Computed values

compound, symmetry, theory, remark, result
La7Y, Fm-3m, r²SCAN, -, elastic stiffness C11 35.9 GPa; elastic stiffness C12 19.6 GPa; elastic stiffness C44 17.1 GPa
Ba3Tm2O5Cl2, I4/mmm, r²SCAN shifted to the HSE06 gap, 4f levels left out, direct-transition absorption onset at α = 1 × 10⁴ cm⁻¹ 6.14 eV; computed absorption threshold measured from the band-gap energy 0.89 eV; direct-transition absorption onset at α = 10 × 10⁴ cm⁻¹ 6.48 eV; α at 589 nm (direct transitions only) 0.00 per μm; maximum theoretical PV efficiency for a 0.5-micrometer-thick absorber (direct absorption only) 0.0 %
AgCuF4, C2/c, r²SCAN, -, elastic stiffness C44 16.2 GPa; elastic stiffness C55 18.8 GPa; elastic stiffness C66 25.2 GPa; elastic stiffness C15 1.1 GPa; elastic stiffness C25 -2.4 GPa; elastic stiffness C35 0.4 GPa
Ca6PdSi2, P-62m, r²SCAN, -, EFG V_zz (Pd) 6.50 ×10²¹ V/m²; EFG asymmetry parameter η at the Pd site 0.00; Pd quadrupolar coupling magnitude 104 MHz; Pd NQR frequency ν_NQR (highest line) 31.1 MHz; EFG V_zz (Si) 0.97 ×10²¹ V/m²; EFG asymmetry parameter η at the Si site 0.00
La4Ag2InAl, R-3m, r²SCAN, "metallic, and in good metals electrons carry most of the heat", B/G 3.05; longitudinal elastic wave velocity (v_l) 3.32 km s⁻¹; transverse sound velocity 1.59 km s⁻¹; mean sound velocity v_m 1.79 km s⁻¹; Debye temperature T_D 173 K; glass limit of κ_lat 0.38 W/(m K)
CoCu, R-3m, r²SCAN, -, Co–Co nearest-neighbor distance 2.41 Å; Cu–Cu nearest-neighbor distance 2.49 Å
Y4Ir13Si9, Pmmn, r²SCAN, -, density of states at the Fermi level with spin-orbit coupling 0.36 per eV per atom; cohesive energy with SOC 6.48 eV/atom
Li2CeS3, C2/m, r²SCAN, -, atomic volume 20.3 Å3/atom
Ti3Cr2Ge3, P63/mcm, r²SCAN, -, "normalized volume derivative of the magnetic moment, (V/M)(dM/dV) 1.98; bulk modulus under hydrostatic loading 116 GPa"
Rb2SrOs2O7, I4/mmm, r²SCAN, -, E_form -1.74 eV/atom
C18H14N2O6, P-1, r²SCAN+rVV10, -, atomic volume 9.3 Å3/atom
FrCoTiOF5, Imma, HSE06, -, computed E_gap 3.62 eV
Sm5Nb2O12, C2/m, r²SCAN, -, electron band mass 5.00 m0
NaAsO3NH3, P63, r²SCAN shifted to the HSE06 gap, -, ordinary index n_o at 589 nm (E ⊥ c) 1.67; refractive index for 589 nm light polarised parallel to the c-axis 1.59
CdTcF6, R-3, r²SCAN, -, opposite-spin valence band edge below the VBM 2.48 eV; energy of the other spin channel's band edge above the conduction band minimum 0.83 eV
NaSr2AcTe4, P2/m, r²SCAN+rVV10, -, hole effective mass at 11° from [101] 0.66 m0; hole effective mass perpendicular to that direction 1.2 m0
C11H8IN3O, P-1, r²SCAN+rVV10, -, B/G 2.76; longitudinal elastic wave velocity (v_l) 3.12 km s⁻¹; transverse sound velocity 1.54 km s⁻¹; mean sound velocity v_m 1.73 km s⁻¹; Debye temperature T_D 234 K; glass limit of κ_lat 0.71 W/(m K)
YZr2Sn, Cmcm, r²SCAN, -, reflectance at a wavelength of 450 nm 47 %; reflectance at a wavelength of 550 nm 53 %; reflectance at a wavelength of 633 nm 50 %; reflectance at a wavelength of 650 nm 50 %
Ba6Ag3Zn, P21/m, r²SCAN, -, atomic volume 43.3 Å3/atom
TiCoPtAl, F-43m, r²SCAN, -, Co–Al nearest-neighbor distance 2.63 Å; Ti–Co nearest-neighbor distance 2.63 Å; Ti–Pt nearest-neighbor distance 2.63 Å
LaY2InO, P4/mmm, r²SCAN, -, shear modulus G 42.6 GPa; Young's modulus (Y) 108 GPa; Poisson's ratio σ 0.27; D_calc 6.35 g cm⁻³; bulk modulus under hydrostatic loading 78.7 GPa; universal anisotropy index (5G_V/G_R + K_V/K_R − 6) 0.36
Sr2IrIn, Amm2, r²SCAN, -, wavelength of the reflectance dip 410 nm; minimum reflectance of the dip 44 %
SnSO4, Pnma, r²SCAN+rVV10, -, electron band mass 0.89 m0
Tl2NpTe2O8, P-1, r²SCAN+U, -, thallium 6s occupation number per atom 1.8; occupied Tl 6s band center relative to the valence band maximum -2.83 eV; thallium 6p occupation number per atom 0.6; occupied Tl 6p band center relative to the valence band maximum -2.55 eV; neptunium 6d occupation number per atom 1.7; occupied Np 6d band center relative to the valence band maximum -3.89 eV
SrCu2AgSb2, P-3m1, r²SCAN, -, density of states at the Fermi level with spin-orbit coupling 0.47 per eV per atom
GdTc4Ge2, Cmmm, r²SCAN, -, gadolinium 5d occupation number per atom 2.1; normalized first moment of the occupied Gd 5d projected density of states about E_F -2.43 eV; gadolinium 4f occupation number per atom 7.1; normalized first moment of the occupied Gd 4f projected density of states about E_F -5.32 eV; technetium 4d occupation number per atom 6.1; normalized first moment of the occupied Tc 4d projected density of states about E_F -2.63 eV
ZrVCl6, P-31c, r²SCAN+U+rVV10, -, V quadrupolar coupling magnitude 0.402 MHz; V NQR frequency ν_NQR (highest line) 0.086 MHz; EFG V_zz (Cl) -6.27 ×10²¹ V/m²; EFG asymmetry parameter η at the Cl site 0.29; Cl quadrupolar coupling magnitude 12.4 MHz; Cl NQR frequency ν_NQR (highest line) 6.28 MHz
Pd2PtCu5, I4/mmm, r²SCAN, -, worst-axis resistivity scaling figure of merit ρ_0 × λ 13.3 ×10⁻¹⁶ Ω m²
LaPtGaSi, Cmcm, r²SCAN, -, gallium 4s occupation number per atom 1.1; normalized first moment of the occupied Ga 4s projected density of states about E_F -6.46 eV; gallium 4p occupation number per atom 2.2; normalized first moment of the occupied Ga 4p projected density of states about E_F -2.21 eV; silicon 3p occupation number per atom 2.7; normalized first moment of the occupied Si 3p projected density of states about E_F -3.89 eV
double perovskite Nd2MgTiO6, -, r²SCAN, -, m_e* (DOS) 3.9 m0; electron effective density of states (Nc) at room temperature 2e+20 cm⁻³; energy distance from the lowest conduction band to the next 0.00 eV; m_h* 3.5 m0; hole density-of-states effective mass 6.3 m0; N_V (300 K) 4e+20 cm⁻³
Hf3Cu4Ge2, P-62m, r²SCAN, -, worst-axis resistivity scaling figure of merit ρ_0 × λ 30.6 ×10⁻¹⁶ Ω m²
VPd4Pt3, Pmmn, r²SCAN, -, vanadium 3d occupation number per atom 3.7; normalized first moment of the occupied V 3d projected density of states about E_F -2.30 eV; palladium 4d occupation number per atom 9.3; normalized first moment of the occupied Pd 4d projected density of states about E_F -2.78 eV; platinum 5d occupation number per atom 8.9; normalized first moment of the occupied Pt 5d projected density of states about E_F -3.60 eV